Computed values

Within PBEsol + Boltzmann transport with a constant mean free path, Lu6MoSb2 (space group P-62m) (r2SCAN structure) (remark: not checked against measurements; without dispersion, so weakly bound layers or chains may lie too far apart) is found to have a Δρ⊥/ρ0 (orbital, averaged over three axes, Bλ = 100 T·nm) of 3.5 %, a Δρ⊥/ρ0 (orbital, averaged over three axes, Bλ = 1000 T·nm) of 150 %, a relative resistivity change from orbital motion in a longitudinal magnetic field, averaged over three axes at Bℓ = 100 T nm of 1.2 % and a relative resistivity change from orbital motion in a longitudinal magnetic field, averaged over three axes at Bℓ = 1000 T nm of 21 %. Within HSE06 + Boltzmann transport with a constant mean free path, CrP2 (space group C2/m) (r2SCAN structure, axes b < c < a) (remark: not checked against measurements) is found to have a Δρ⊥/ρ0 (orbital, averaged over three axes, Bλ = 100 T·nm) of 0.47 %, a Δρ⊥/ρ0 (orbital, averaged over three axes, Bλ = 1000 T·nm) of 32 %, a relative resistivity change from orbital motion in a longitudinal magnetic field, averaged over three axes at Bℓ = 100 T nm of 0.17 % and a relative resistivity change from orbital motion in a longitudinal magnetic field, averaged over three axes at Bℓ = 1000 T nm of 6.2 %. LiCaPb (space group P-6m2) (r2SCAN structure) was studied in r²SCAN with spin–orbit coupling + Boltzmann transport with a constant mean free path (remark: not checked against measurements), where its Δρ⊥/ρ0 (orbital, averaged over three axes, Bλ = 100 T·nm) equals 1.1 %, its Δρ⊥/ρ0 (orbital, averaged over three axes, Bλ = 1000 T·nm) equals 42 %, its relative resistivity change from orbital motion in a longitudinal magnetic field, averaged over three axes at Bℓ = 100 T nm equals 0.075 % and its relative resistivity change from orbital motion in a longitudinal magnetic field, averaged over three axes at Bℓ = 1000 T nm equals 1.2 %. IrTe2 (space group C2) (r2SCAN structure, axes b < a < c) was studied in r²SCAN + Boltzmann transport with a constant mean free path (remark: not checked against measurements; without dispersion, so weakly bound layers or chains may lie too far apart), where its Δρ⊥/ρ0 (orbital, averaged over three axes, Bλ = 100 T·nm) equals 3.8 %, its Δρ⊥/ρ0 (orbital, averaged over three axes, Bλ = 1000 T·nm) equals 150 %, its relative resistivity change from orbital motion in a longitudinal magnetic field, averaged over three axes at Bℓ = 100 T nm equals 2.4 % and its relative resistivity change from orbital motion in a longitudinal magnetic field, averaged over three axes at Bℓ = 1000 T nm equals 39 %.